An O atom (bonded to 2 In, 1 Ga and 1 Zn; to 1 In, 1 Ga and 1 Zn without the defect; 3.39 Å from the defect) at interstitial H (charge -1; as a hydroxyl; nearest metals Zn at 2.4 Å, Zn at 2.4 Å, Ga at 2.6 Å, In at 2.9 Å and In at 3.5 Å) in reduced-density amorphous InGaZnO4 (ρ = 5.24 g cm⁻³) was studied in DFT (r2SCAN) (remark: not checked against measurements; a learned potential made the glass; it may ionize in a larger cell; metals trap two of the electrons, and in HSE06 such forms are almost never as stable as charge +1; without the cell's charged background, about 0.2 eV higher per unit of positive charge; with the core hole its sign may differ), where its initial-state O 1s binding-energy shift (relative to its element's mean in the defect-free film) equals 0.07 eV and its initial-state O 1s binding-energy shift (relative to the same atom without the defect) equals 0.20 eV.

gaseous GaMe3 (name: trimethylgallium (TMGa)) was studied in B2GP-PLYP-D3(BJ)//ωB97X-D3(BJ) (remark: not checked against measurements), where its adiabatic ionization energy equals 8.52 eV.

amorphous SiOₓ (x = 1.5) containing one interstitial Na atom (net charge +1, mean of the cells) was studied in DFT (r2SCAN) (remark: the glass is a bond-switching model), where its net spin moment (at the transition state of migration) equals 0 μB, its distance from Na to its nearest atom (at the transition state of migration) equals 2.23 Å and its strain energy of the glass (at the transition state of migration) equals 0.45 eV.

Within DFT (LDA), wurtzite GaN alloyed with Li and Zr at 12.5% and 25% of the cation sites, respectively (unstressed single-domain crystal, disorder represented by a single Ga30Zr12Li6N48 quasirandom cell) (remark: not checked against measurements) is found to have a piezoelectric constant e33 of 2.87 C/m², a piezoelectric constant e31 of -0.62 C/m², a piezoelectric constant e15 of -0.25 C/m² and a piezoelectric constant e31,f of a clamped film of -2.37 C/m².

The reaction O-H* + Si(NCO)4 → O-Si(NCO)3* + HNCO on amorphous SiO2 with 4.1 OH per nm² (1.45 nm² cell) was studied in ωB97M-V//r2SCAN+rVV10 (remark: not checked against measurements; one patch of a glass that a learned potential made; the slab has a lower form), where its reaction energy (from the separated reactants to the adsorbed products) equals -1.07 eV, its reaction energy (from the separated reactants to the separated products) equals -0.51 eV and its desorption energy of the gaseous product equals 0.55 eV.

an adlayer of atomic H on Mo(321) (1.11 nm² cell) was studied in rev-vdW-DF2, where its mean formation energy per adsorbate (0.9 per nm², against H2(g)) equals -0.77 eV, its mean formation energy per adsorbate (2.7 per nm², against H2(g)) equals -0.75 eV, its mean formation energy per adsorbate (5.4 per nm², against H2(g)) equals -0.74 eV, its mean formation energy per adsorbate (8.1 per nm², against H2(g)) equals -0.74 eV, its mean formation energy per adsorbate (10.8 per nm², against H2(g)) equals -0.73 eV and its mean formation energy per adsorbate (13.5 per nm², against H2(g)) equals -0.67 eV.

Within LAK on r2SCAN geometries, a Ga atom (bonded to 4 O; 2.46 Å from the defect) at an O vacancy holding two H (charge +2; as one H on metal and a hydroxyl; the missing O was bonded to 3 Ga; nearest metals Ga at 1.6 Å, Ga at 2.0 Å, Ga at 2.7 Å, Ga at 3.4 Å and Ga at 3.4 Å) in amorphous Ga-Zn-O with Ga:Zn = 2:1 (remark: such values missed their lab check; a learned potential made the glass; includes a lasting rearrangement of the glass) is found to have a quadrupole coupling C_Q of ⁷¹Ga of 20.7 MHz.

The complex formed by a C dopant on a Si site and a B dopant on a Si site (C_{Si}–B_{Si}) in β-Si3N4 (charge 0, spin 1/2, about C1 symmetry, nucleus: N with 2 Si at 1.72 Å, with the most spin) was studied in r2SCAN on HSE06 geometries (remark: in a test radical the isotropic part was over 25% off the all-electron value), where its isotropic ¹⁴N hyperfine coupling a equals 46.7 MHz and its axial ¹⁴N hyperfine coupling b (A∥ = a + 2b) equals 36.6 MHz.

interstitial H near the interface between nitrided SiO2 and the polar faces of 4H-SiC (1.0 Å into the amorphous SiO2 from interface 2, the C face, (000-1), of 4H-SiC against nitrided SiO2, bonded to 1 O at charge +1, bonded to 1 O at charge -1) was studied in HISS (remark: one site in one model; the H stays a proton, with its electrons on the stack's own atoms; the same calculation in HSE06 missed its lab check), where its transition level above valence band of 4H-SiC (+1/0) equals 0.76 eV and its transition level above valence band of 4H-SiC (0/-1) equals 1.83 eV.

Within RPBE//r2SCAN+rVV10, the etch step (*Si)3SiH + H(g) → (*Si)2SiH2 + *Si• (H• breaking the Si-Si back bond) on Si(111) covered by 1 ML H (one per top Si atom) (surface area of 1.15 nm² per cell) (remark: not checked against measurements) is found to have a reaction energy (from the separated reactants to the product) of -0.67 eV.

A Sn atom (bonded to 4 N, and to O of the surface) of intact adsorbed Sn(NMe2)4 on amorphous HfO2 with a surface OH density of 6.7 nm⁻² (surface coverage 0.84 nm⁻²) was studied in r2SCAN+rVV10 (remark: one small patch, and a learned potential made the glass; at best metastable, as a reacted form is lower; a bond of the surface opens), where its shortest bond length Sn-N equals 2.03 Å, its longest bond length Sn-N equals 2.20 Å, its bond length Sn-O (to the surface) equals 2.13 Å and its height above the adsorbate-free surface's top heavy atom equals 1.8 Å.

the reaction Al(Me-amd)(CH3)* → Al(Me-amd)* + CH3* on Ru(0001) (Me-amd: N,N'-dimethylacetamidinate) was studied in optB88-vdW//rev-vdW-DF2 (remark: this method puts whole depositions too far uphill), where its reaction energy (each species adsorbed separately) equals 0.24 eV.

gaseous SnH3(OH) (name: trihydrido(hydroxo)tin) was studied in ωB97X-D3(BJ), where its Hirshfeld charge on the Sn atom equals 0.49 e, its least positive Hirshfeld charge on one lone H on the central Sn equals -0.09 e, its most positive Hirshfeld charge on one lone H on the central Sn equals -0.07 e and its Hirshfeld charge on the hydroxo ligand equals -0.25 e.

Within DLPNO-CCSD(T)/CBS//B3LYP-D4 plus ωB97M-V/SMD solvation, the aqueous cleavage of the Si-Cl bond of SiCl2(OH)-Cl by water (3 further explicit waters, in pure water, associative path) (remark: this method missed its lab check) is found to have a Gibbs energy of the reactant complex relative to the separated reactants (25 °C) of 11.2 kJ/mol, a Gibbs energy of the first transition state relative to the separated reactants (Si-O forms, 25 °C) of 39.2 kJ/mol, a Gibbs energy of the first intermediate relative to the separated reactants (adduct, 25 °C) of 23.8 kJ/mol, a Gibbs energy of the second intermediate relative to the separated reactants (adduct, 25 °C) of 13.9 kJ/mol, a Gibbs energy of the third transition state relative to the separated reactants (Si-Cl breaks, 25 °C) of 15.6 kJ/mol and a Gibbs energy of the product complex relative to the separated reactants (25 °C) of -24.5 kJ/mol.

the gas-phase dissociative ionization e⁻ + TaO(OMe)3 → Ta(OMe)3 + O⁺ + 2 e⁻ was studied in PBE0-D3(BJ)//ωB97X-D3(BJ) (remark: not checked against measurements), where its thermochemical threshold energy at 0 K equals 21.66 eV.

W on Ga's site with added H near the interface of amorphous SiO2 on amorphous InGaZnO4 (6.1 Å into the amorphous InGaZnO4 from interface 1) was studied in hybrid DFT (HSE06) (remark: one site in one model; includes a wider rearrangement of the stack; an unsure charge correction; the passivant doesn't stay bonded at the defect; not checked against measurements), where its binding energy (positive if bound) relative to a free H atom (charge +3 before and after) equals 2.68 eV, its binding energy (positive if bound) relative to a free H atom (Fermi level at the VBM of amorphous InGaZnO4) equals 5.15 eV, its binding energy (positive if bound) relative to a free H atom (Fermi level at mid-gap of amorphous InGaZnO4) equals 3.84 eV and its binding energy (positive if bound) relative to a free H atom (Fermi level at the CBM of amorphous InGaZnO4) equals 2.68 eV.